[HISS] O_i in amorphous InGaZnO4 generated with a cooling rate of 3 K/ps, at a site where it rests at charge 0 as a peroxide ion, with O bonded to Zn at 1.97 Å, Ga at 2.11 Å, In at 2.29 Å, and O bonded to Zn at 2.08 Å, Zn at 2.14 Å (remark: a learned potential made the glass; not checked against measurements, and a related check on crystals missed; a single hole may be bound too weakly; one site in one model; includes a lasting rearrangement of the glass): effective correlation energy U_eff = -0.38 eV
[HSE06 (relaxed in HSE06)] interstitial oxygen in amorphous indium gallium zinc oxide (In:Ga:Zn = 1:3:6), at a site where it rests at charge 0 as a peroxide ion, with O bonded to Ga at 1.92 Å, Zn at 2.13 Å, Zn at 2.19 Å, and O bonded to Zn at 2.08 Å, Ga at 2.08 Å (remark: a learned potential made the glass; not checked against measurements, and a related check on crystals missed; one site in one model; includes a lasting rearrangement of the glass; a lower form of another sort isn't counted): effective correlation energy U_eff = -0.97 eV
[HISS] interstitial H near the GeO2/Ge(001) interface, depth 6.3 Å in Ge (interface 1), bonded to 2 Ge in charge state +1 and to 1 Ge in charge state -1 (remark: one site in one model; its depth differs with its charge; the same calculation in HSE06 missed its lab check): spacing of the (q/q−1) and (q+1/q) charge transition levels, U_eff = ε(q/q−1) − ε(q+1/q), at q = 0 = -0.55 eV
[r²SCAN] interstitial O near the interface of amorphous Al2O3 on amorphous InGaZnO4, 1.5 Å into the amorphous InGaZnO4 from interface 1, bonded to 1 O at charge +2, bonded to 1 Al + 1 Ga at charge -2 (remark: one site in one model; includes a wider rearrangement of the stack; not converged with the cell's size; its depth differs with its charge; the same calculation in HSE06 missed its lab check): spacing of the (q/q−1) and (q+1/q) charge transition levels, U_eff = ε(q/q−1) − ε(q+1/q), at q = 0 = 0.45 eV
[r²SCAN] a C vacancy near the interface of SiO2 on 4H-SiC(11-20), 5.3 Å into the 4H-SiC from interface 2, at a site bonded to 4 Si (remark: one site in one model; the same calculation in HSE06 missed its lab check): spacing of the (q/q−1) and (q+1/q) charge transition levels, U_eff = ε(q/q−1) − ε(q+1/q), at q = +1 = 0.19 eV, spacing of the (q/q−1) and (q+1/q) charge transition levels, U_eff = ε(q/q−1) − ε(q+1/q), at q = 0 = 1.03 eV, spacing of the (q/q−1) and (q+1/q) charge transition levels, U_eff = ε(q/q−1) − ε(q+1/q), at q = -1 = 0.03 eV
[r²SCAN] an O vacancy near the interface of HfO2 on Si(001), 6.5 Å into the amorphous HfO2 from interface 1, the upper (001) face of Si against HfO2, at a site bonded to 3 Hf (remark: one site in one model; a lower structure may be missing; the same calculation in HSE06 missed its lab check): spacing of the (q/q−1) and (q+1/q) charge transition levels, U_eff = ε(q/q−1) − ε(q+1/q), at q = +1 = 0.54 eV
[r²SCAN] intact O2 molecule in the interstitial space of amorphous In–Ga–Zn oxide (In/Ga/Zn = 2/1/3), at a site beside a void where it rests at charge 0 as a triplet O2 molecule, with O bonded to Zn at 2.39 Å, and O bonded to Zn at 2.20 Å, Zn at 2.35 Å (remark: a learned potential made the glass; not checked against measurements, and a related check on crystals missed; one site in one model): effective correlation energy U_eff = -0.19 eV
[HSE] vacant Ge site near the interface between a pseudomorphic Si0.5Ge0.5 layer and its Si(001) substrate, in the Si0.5Ge0.5, 7.8 Å away from interface 1, site bonded to 2 germanium and 2 silicon atoms (remark: one site in one model; a nearby site is lower; a lower state of another sort isn't counted; this method missed its lab check): spacing of the (q/q−1) and (q+1/q) charge transition levels, U_eff = ε(q/q−1) − ε(q+1/q), at q = -1 = 0.13 eV